Calculated properties

ZrAu₂, (110)-cut slab, about 10 Å thick, with palladium in place of the outermost gold
functional: r2SCAN meta-GGA
work function Φ: 4.2 eV

Sc5Ru4Pt (P4/mmm), (101) surface, 6.2 Å film
functional: HSE06 hybrid DFT
remark: doubtful
work function Φ: 3.4 eV

Hf₄Ru₃Ir (#139), (100)-oriented surface, t_film = 11.4 Å
functional: optB88-vdW
work function Φ: 4.6 eV

VNi₅, (110)-cut slab, ~9 Å slab cut parallel to the {311} planes of the cubic parent structure
functional: r2SCAN meta-GGA
work function Φ: 4.8 eV